r2SCAN run on Y₂AuGa intermetallic [#11] finished: interband ε2 (0.5 eV) = 45, interband ε2 (0.75 eV) = 56, interband ε2 (1 eV) = 39, interband ε2 (1.25 eV) = 30, interband ε2 (1.5 eV) = 19, interband ε2 (2 eV) = 15
r2SCAN run on La2Ni2Ag [P4/mbm] finished: colour CIELAB (L*) = 81, colour CIELAB (a*) = 1, colour CIELAB (b*) = 4, colour CIELAB (C*) = 4
r2SCAN run on Ag₂Au₈Si (silver gold silicide) [#44] finished: permittivity at 633 nm (ε1) = -16, permittivity at 633 nm (ε2) = 11
r2SCAN run on Y₄Pt₉Al₂₄ intermetallic [#2] finished: volume = 16.9 Å³ per atom
r2SCAN run on TiNb₂Pd₈ intermetallic [#12] finished: states at the Fermi level = 0.57 per eV per atom
r2SCAN run on Rb₂PaW₃O₁₂ (rubidium protactinium tungsten oxide) [#166] finished: calculated band gap = 0.00 eV
r2SCAN+rVV10 run on EuIBr [#62] finished: sizes of spin moments (with spin-orbit coupling, Eu) = 6.89 μB, net spin moment (with spin-orbit coupling) = 6.98 μB per formula unit
r2SCAN+U run on Mg₂CoF₆ (magnesium cobalt fluoride) [#146] finished: electron density of states mass = 39 m_e, effective density of conduction states at 300 K = 6.1e+21 per cm³, distance to the next conduction band of its spin = 1.01 eV, distance to the conduction bottom of the other spin = 0.94 eV, hole density of states mass = 33 m_e, effective density of valence states at 300 K = 4.7e+21 per cm³
r2SCAN run on Ca2La3Ru [Immm] finished: bulk modulus = 21 GPa
r2SCAN run on Zr₂IrAl₈ intermetallic [#123] finished: shear modulus = 76.2 GPa, Young's modulus = 188 GPa, Poisson ratio = 0.24, density = 5.23 g/cm³, hydrostatic bulk modulus = 120 GPa, universal anisotropy index = 0.05
r2SCAN run on Rb₂LiGa₃F₁₂ (rubidium lithium gallium fluoride) [#166] finished: electron density of states mass = 0.56 m_e, effective density of conduction states at 300 K = 1.1e+19 per cm³, distance to the next conduction band = 3.35 eV, hole mass = 9.9 m_e, hole density of states mass = 16 m_e, effective density of valence states at 300 K = 1.7e+21 per cm³
r2SCAN run on FeRhGa₂ intermetallic [#123] finished: mean interband ε2 from 800 to 2500 nm = 28